* Sc2YBAs4 in Pmmm, external pressure of 5 GPa: r²SCAN electronic density of states near the Fermi level (within about 0.2 eV) 0.272 states/eV per atom
* AgGaOTe in R3m: PBE electronic density of states near the Fermi level (within about 0.2 eV) 0.303 states/eV per atom
* delafossite AuAlO2 in R-3m, external pressure of 1.5 GPa: PBEsol (remark: doubtful) electronic density of states near the Fermi level (within about 0.2 eV) 0.057 states/eV per atom
* ordered In0.5Ga0.5Se in P4/mmm, +4.5% (001) biaxial strain: PBEsol electronic density of states near the Fermi level (within about 0.2 eV) 0.396 states/eV per atom, average in-plane stress (tensile positive) 3.777 GPa